Relaxed structures from a DFT study of interstitial O near the interface of SiO2 on 4H-SiC(1-100)

They can include metastable forms and reference structures, such as a clean host or a free molecule. Learned potentials proposed many of the starting structures, and made any amorphous part.

A periodic cell (C160H8O139Si224, charge +1, net moment 1 μB), relaxed in HSE06:
531
Lattice="12.3112 10.0772 0 -12.3112 10.0772 0 -0.1149 0.7693 25.09" pbc="T T T"
C -7.714 7.182 0.144
Si -4.684 5.16 0.193
Si 4.625 5.237 0.22
C -4.543 7.064 0.205
C 4.691 7.169 0.191
H -9.281 10.022 0.175
H 3.05 10.017 0.2
Si 4.506 15.349 0.17
C 1.437 17.247 0.217
Si 1.528 5.281 0.338
C 1.525 7.17 0.266
Si 1.43 15.359 0.305
C -1.675 17.054 0.305
Si -1.542 5.138 0.361
C -1.554 7.03 0.38
Si -1.704 15.164 0.43
O 7.524 7.384 0.535
C -4.593 14.926 0.642
Si 3.047 2.766 1.133
C -3.149 4.533 1.133
Si -9.278 7.749 1.115
Si -6.152 7.754 1.057
Si 3.007 12.865 1.125
C -6.043 14.616 1.112
C 6.064 14.648 1.05
Si -0.013 2.637 1.165
Si -3.128 2.691 1.232
C 0.019 4.526 1.185
C 3.104 4.661 1.214
Si -3.091 7.741 1.213
Si -0.016 7.745 1.202
Si 3.072 7.748 1.164
Si 9.158 7.812 1.178
C -9.277 9.618 1.196
C -6.142 9.635 1.172
C -3.112 9.635 1.202
C -0.069 9.622 1.212
C 3.05 9.618 1.223
C 6.133 9.683 1.235
C 9.163 9.662 1.212
Si -6.178 12.721 1.181
Si -0.033 12.707 1.174
Si 6.087 12.767 1.153
C -0.081 14.6 1.166
C 2.998 14.755 1.181
Si -0.086 17.809 1.18
C -0.105 19.691 1.201
Si 6.054 7.843 1.268
Si -3.14 12.712 1.304
C -3.278 14.56 1.292
C 1.533 2.072 2.029
Si -10.82 10.253 2.044
Si -7.72 10.261 2.029
C -7.749 12.166 2.019
C 1.52 12.158 2.04
C 4.533 12.192 2.015
C -1.571 2.074 2.077
Si -4.647 10.227 2.117
Si -1.583 10.24 2.119
Si 1.496 10.261 2.061
Si 4.562 10.307 2.074
Si 7.648 10.291 2.138
Si 10.716 10.261 2.117
C -4.68 12.11 2.125
C -1.563 12.135 2.107
C 7.629 12.172 2.082
Si -6.209 5.211 2.877
Si -3.129 5.202 2.922
Si 6.125 5.206 2.945
C -6.168 7.107 2.855
C 3.059 7.127 2.947
Si 3.029 15.325 2.946
C -3.131 17.188 2.917
C -0.048 17.168 2.939
C 3.039 17.21 2.908
Si -0.02 5.19 2.96
Si 3.061 5.237 2.979
C -3.104 7.095 2.96
C -0.022 7.09 2.957
C 6.109 7.115 2.963
Si -3.148 15.28 3.014
Si -0.052 15.269 2.957
Si -1.572 2.699 3.841
Si 1.513 2.695 3.819
C -4.671 4.592 3.803
C -1.581 4.584 3.819
C 4.591 4.586 3.836
Si -7.717 7.742 3.78
Si -4.652 7.718 3.822
Si -1.565 7.719 3.849
Si 1.508 7.74 3.843
C -10.821 9.626 3.821
C -7.721 9.63 3.808
C 1.497 9.629 3.837
C 4.58 9.643 3.841
Si -7.74 12.771 3.816
Si 1.504 12.779 3.825
Si 4.559 12.793 3.809
Si 7.647 12.787 3.842
C 1.495 14.669 3.838
C 4.573 14.679 3.803
Si -1.579 17.808 3.837
Si 1.501 17.816 3.819
C 1.518 4.586 3.85
Si 7.657 7.744 3.854
Si 4.572 7.754 3.859
C -4.646 9.601 3.867
C -1.576 9.607 3.87
C 7.66 9.628 3.876
C 10.726 9.616 3.864
Si -4.664 12.765 3.871
Si -1.572 12.768 3.863
C -4.676 14.664 3.876
C -1.586 14.66 3.852
Si -0.035 0.179 4.728
C -0.032 2.075 4.709
Si -6.193 10.25 4.718
Si -3.11 10.245 4.748
Si -9.269 10.251 4.701
Si -0.035 10.254 4.737
Si 3.033 10.264 4.725
Si 6.112 10.269 4.734
C -9.271 12.147 4.704
C -6.206 12.144 4.713
C -3.112 12.145 4.739
C -0.031 12.151 4.724
C 3.034 12.158 4.707
C 6.103 12.159 4.694
C 9.197 12.155 4.721
Si 9.201 10.261 4.754
Si -4.657 5.221 5.59
Si -1.576 5.218 5.601
Si 1.504 5.219 5.627
Si 4.584 5.219 5.615
C -7.721 7.12 5.568
C -4.649 7.109 5.595
C -1.568 7.107 5.617
C 1.509 7.114 5.621
C 4.584 7.117 5.619
C 7.668 7.115 5.615
Si -4.659 15.298 5.639
Si -1.576 15.297 5.624
Si 1.496 15.3 5.617
Si 4.581 15.303 5.582
C -1.578 17.189 5.608
C 1.502 17.193 5.601
Si -0.039 2.702 6.485
C -3.111 4.59 6.48
C -0.046 4.59 6.499
C 3.046 4.588 6.507
Si -6.185 7.739 6.473
Si -3.109 7.736 6.496
Si -0.037 7.736 6.512
Si 3.045 7.739 6.512
Si 6.128 7.745 6.499
C -9.271 9.625 6.477
C -6.186 9.625 6.485
C -3.103 9.624 6.512
C -0.035 9.625 6.507
C 3.037 9.628 6.495
C 6.125 9.631 6.496
C 9.21 9.63 6.515
Si -9.275 12.774 6.478
Si -6.194 12.774 6.478
Si -3.105 12.776 6.511
Si -0.039 12.78 6.496
Si 3.035 12.782 6.477
Si 6.117 12.781 6.463
Si 9.205 12.781 6.496
C -6.199 14.664 6.495
C -3.107 14.667 6.506
C -0.045 14.67 6.508
C 3.045 14.672 6.49
C 6.113 14.667 6.461
Si -3.105 17.82 6.509
Si -0.038 17.816 6.501
Si 3.051 17.814 6.479
C -0.036 19.703 6.498
C -7.731 12.149 7.333
C 4.581 12.153 7.325
C 7.658 12.155 7.35
C -1.564 2.085 7.394
C 1.49 2.074 7.357
Si -10.809 10.258 7.375
Si -7.729 10.254 7.356
Si -4.645 10.258 7.376
Si -1.565 10.261 7.403
Si 1.498 10.26 7.386
Si 4.581 10.259 7.365
Si 7.668 10.264 7.381
Si 10.75 10.265 7.402
C -4.652 12.152 7.362
C -1.564 12.161 7.405
C 1.492 12.154 7.362
C -6.172 7.114 8.239
Si 6.118 15.3 8.23
Si -3.106 5.226 8.261
Si -0.054 5.223 8.284
Si 3.049 5.219 8.294
C -3.104 7.117 8.268
C -0.041 7.115 8.293
C 3.055 7.114 8.288
C 6.143 7.114 8.26
Si -6.195 15.299 8.257
Si -3.103 15.303 8.281
Si -0.051 15.301 8.289
Si 3.05 15.299 8.278
C -3.101 17.196 8.278
C -0.043 17.194 8.284
C 3.057 17.193 8.263
Si 1.482 2.695 9.127
C -4.659 4.594 9.088
Si -7.693 7.73 9.137
Si -4.641 7.746 9.148
C -7.719 9.613 9.118
C -4.634 9.631 9.144
C 4.594 9.614 9.125
C 7.68 9.633 9.148
Si -7.723 12.779 9.085
Si -4.651 12.783 9.129
Si 1.484 12.774 9.128
Si 4.589 12.782 9.077
Si 7.66 12.785 9.117
C -4.657 14.671 9.107
C 1.489 14.664 9.145
Si 1.511 17.819 9.148
Si -1.561 2.712 9.183
C -1.587 4.603 9.207
C 1.484 4.585 9.151
C 4.602 4.592 9.177
Si -1.585 7.746 9.185
Si 1.507 7.741 9.163
Si 4.619 7.731 9.155
Si 7.675 7.748 9.162
C -10.813 9.628 9.152
C -1.558 9.636 9.177
C 1.496 9.627 9.159
C 10.757 9.636 9.176
Si -1.561 12.789 9.193
C -1.584 14.681 9.218
C 4.605 14.67 9.159
Si -1.58 17.825 9.189
C -9.264 12.122 9.909
C 3.05 12.122 9.905
C 6.107 12.146 9.948
Si -9.254 10.226 10.005
Si 3.058 10.226 10.007
Si -6.186 10.263 9.99
Si -3.098 10.274 10.046
Si 6.127 10.264 9.992
Si 9.218 10.275 10.045
C -6.206 12.146 9.957
C -3.118 12.156 10.022
C 9.193 12.156 10.01
C -0.017 2.097 10.104
Si -0.027 10.27 10.085
C -0.015 12.173 10.107
Si -0.023 20.347 10.084
Si -4.664 5.235 10.834
Si 1.479 5.236 10.917
C -7.646 7.113 10.918
C -4.633 7.134 10.927
C 1.516 7.126 10.935
C 4.667 7.114 10.937
C 7.682 7.135 10.942
Si -4.662 15.312 10.851
Si 1.485 15.312 10.909
C 1.518 17.203 10.923
Si 4.647 5.22 10.986
Si -1.596 5.258 11.012
C -1.603 7.151 10.988
Si -1.593 15.334 11.022
Si 4.649 15.297 10.97
C -1.599 17.228 10.994
Si -9.278 12.779 11.604
Si 3.036 12.776 11.601
C 3.031 4.59 11.739
Si -6.245 12.754 11.709
Si 6.069 12.755 11.698
C 3.036 14.664 11.728
C -3.191 4.565 11.768
Si 3.109 7.698 11.775
Si -6.138 7.805 11.821
Si -0.034 7.765 11.804
Si 6.178 7.809 11.835
C -9.237 9.569 11.784
C 3.077 9.569 11.784
C -6.174 9.679 11.753
C -3.092 9.697 11.832
C 6.14 9.681 11.756
C 9.226 9.7 11.833
Si -3.102 12.764 11.793
Si 9.21 12.765 11.779
C -3.19 14.643 11.785
C 6.208 14.627 11.842
Si -0.027 17.84 11.806
Si 3.111 17.775 11.761
Si -0.013 2.756 11.919
C -0.048 4.652 11.92
Si -3.14 7.821 11.864
C -0.021 9.628 11.875
Si -0.01 12.829 11.922
C -6.105 14.627 11.854
C -0.038 14.724 11.913
Si -3.134 17.901 11.874
C -0.015 19.704 11.88
C 1.614 2.057 12.647
Si -7.721 10.281 12.641
Si 4.592 10.283 12.641
C 1.619 12.128 12.649
C -7.799 12.171 12.58
C -4.709 12.201 12.633
C 4.518 12.171 12.573
C 7.605 12.202 12.618
C -1.577 2.093 12.701
Si -10.737 10.229 12.682
Si 1.571 10.221 12.675
Si -4.665 10.333 12.664
Si 7.651 10.339 12.659
C -1.574 12.167 12.707
Si -1.549 10.295 12.783
Si 10.768 10.301 12.784
O -3.612 4.941 13.121
O -3.618 15.024 13.136
O 3.278 6.929 13.229
O 3.286 17.002 13.21
O -0.078 7.108 13.303
O -0.067 17.174 13.302
Si 2.985 5.338 13.442
O -5.929 7.501 13.447
Si 2.996 15.414 13.43
O 6.393 7.518 13.464
O -3.343 7.564 13.491
Si -5.157 14.526 13.514
Si 7.161 14.522 13.502
O -3.334 17.655 13.505
Si 0.081 5.514 13.603
Si 0.096 15.578 13.593
H -1.648 2.483 13.725
H -1.642 12.554 13.733
O 2.122 2.532 13.927
O 2.133 12.599 13.928
O -4.999 12.915 13.87
O 7.317 12.912 13.857
H -7.681 9.83 14.046
H 4.628 9.835 14.047
Si -8.549 12.861 14.113
Si 3.773 12.862 14.106
O 1.56 5.252 14.181
O -10.564 9.742 14.216
O -4.705 9.722 14.175
O 1.733 9.687 14.191
O 7.616 9.743 14.175
O 1.574 15.326 14.175
O 4 4.408 14.311
Si -4.657 8.095 14.317
Si 7.666 8.118 14.33
O 4.012 14.486 14.298
O -1.482 9.838 14.356
O 10.848 9.859 14.361
O -5.651 5.118 14.843
O -0.919 5.108 14.797
O -0.907 15.126 14.765
O -5.674 15.211 14.846
O -8.106 12.173 15.478
O 4.227 12.185 15.472
Si 1.768 9.015 15.653
O 2.828 17.843 15.712
Si 1.793 19.098 15.656
O 2.788 7.753 15.789
O -4.651 7.815 15.908
O 7.676 7.862 15.926
Si -1.122 9.426 15.883
Si -1.086 19.522 15.884
O 0.246 8.552 15.964
O 0.268 18.627 15.951
Si -0.966 14.76 16.335
O -1.245 3.118 16.43
Si -0.94 4.705 16.36
O -7.183 6.44 16.423
Si -6.202 15.266 16.367
Si 6.144 15.255 16.366
O 5.077 6.437 16.456
O -1.311 13.185 16.463
O -2.347 8.671 16.579
O -2.318 18.791 16.59
O 2.302 10.157 16.68
Si -8.278 7.55 16.785
O -9.995 10.105 16.753
O -0.825 10.707 16.799
O 11.554 10.72 16.804
Si 4.003 7.558 16.856
Si -8.085 12.932 16.907
Si 4.211 12.951 16.898
O -6.798 13.88 16.945
O -7.645 9.049 17.05
O 5.491 13.903 16.959
O -2.178 15.575 16.996
O 2.993 3.881 17.091
O 0.486 4.952 17.127
O -2.143 5.47 17.093
O 4.626 9.065 17.097
O 2.951 13.945 17.067
O 0.449 15.006 17.12
O -4.842 5.251 17.24
Si -3.795 8.35 17.211
Si 8.55 8.384 17.224
O -4.89 15.406 17.246
Si -0.568 2.069 17.453
Si -0.625 12.122 17.467
O 0.979 2.454 17.71
Si -8.674 10.161 17.701
Si 3.582 10.204 17.677
O 0.928 12.502 17.685
Si 1.572 3.957 17.83
Si 1.531 13.999 17.811
O -4.518 9.63 17.939
O -8.098 11.663 17.918
O 4.192 11.686 17.912
Si -3.483 15.643 17.938
Si -3.478 5.55 17.997
O 7.846 9.67 17.974
O 3.309 17.195 18.172
O 3.33 7.147 18.277
O -3.626 7.152 18.32
O -3.575 17.242 18.308
O -1.235 2.215 18.911
O -1.272 12.233 18.935
O -3.359 14.44 19.037
O 3.107 9.677 19.134
O -3.367 4.422 19.166
O -9.035 9.59 19.177
O 1.858 4.378 19.363
O 1.81 14.379 19.355
Si -8.842 8.01 19.511
Si -4.278 10.209 19.461
Si 8.114 10.286 19.481
Si 3.324 8.132 19.563
O -2.709 9.812 19.628
O 9.681 9.848 19.621
O -4.429 11.872 19.667
O 7.985 11.933 19.745
O -7.345 7.757 20.032
O -0.294 18.368 20.067
O 4.792 8.036 20.219
Si -3.779 13.332 20.173
Si 8.635 13.377 20.316
O -0.598 8.223 20.391
Si -0.958 2.224 20.505
O 2.092 7.705 20.482
O -5.256 9.349 20.477
O 7.071 9.501 20.496
Si -1.075 12.294 20.537
O 2.309 17.638 20.513
Si -1.395 19.478 20.559
O 7.06 6.877 20.84
Si -1.643 9.422 20.771
Si 1.197 14.447 20.844
Si 1.267 4.396 20.863
Si 0.775 17.48 20.95
O 0.258 3.146 21.009
O 0.447 5.79 21.049
Si 6.171 8.23 21.009
O 11.664 10.777 20.969
O 0.129 13.248 21.024
O 0.448 15.891 20.972
O -2.334 2.827 21.099
Si 0.633 7.398 21.084
Si -6.146 8.087 21.05
O -0.819 10.788 21.089
O -2.481 12.912 21.053
O -4.68 14.298 21.171
O -5.316 6.711 21.277
O 7.843 14.278 21.445
Si -4.552 15.808 21.748
O -2.183 18.79 21.766
O 2.491 4.199 21.946
O 2.405 14.23 21.938
O -2.635 8.991 21.965
O -2.97 16.254 22.024
Si -4.469 5.659 22.182
O -3.033 6.431 22.395
O -6.87 8.358 22.467
O 0.653 18.043 22.452
O 0.655 7.905 22.607
O 5.659 8.329 22.572
Si -2.543 17.655 22.781
Si -2.926 7.905 23.089
O 3.004 8.896 23.149
O -9.389 9.001 23.154
O -5.346 15.926 23.19
Si 2.787 4.519 23.505
Si 2.711 14.582 23.487
O 8.398 7.901 23.572
Si -7.84 8.932 23.602
Si 4.549 8.891 23.621
Si 1.38 18.872 23.619
O -4.983 5.46 23.721
Si 1.457 8.78 23.673
O -11.579 10.298 23.69
O 0.816 10.293 23.726
O -7.32 10.484 23.748
O 4.142 5.415 23.802
O 4.98 10.463 23.766
O 4.058 15.493 23.755
O 1.506 5.428 23.928
O -4.309 8.234 23.924
O -1.804 10.945 23.923
O 7.63 10.886 23.919
O 10.459 10.875 23.918
O -4.645 10.973 23.885
O 1.416 15.483 23.903
H -1.595 5.487 24.043
O -1.477 17.953 23.999
O -1.657 8.134 24.074
H -1.946 15.484 24.115
Si -4.778 16.879 24.37
Si -0.358 1.017 24.578
O 2.88 3.266 24.573
Si -0.31 11.096 24.585
Si -6.122 11.181 24.573
Si 6.161 11.17 24.604
Si -3.228 11.278 24.633
Si 9.051 11.263 24.627
O 2.838 13.341 24.569
O -0.127 2.632 24.779
O -0.093 12.714 24.789
O -6.323 12.79 24.78
O 5.966 12.776 24.773
O 9.061 12.878 24.824
O -3.231 12.898 24.872
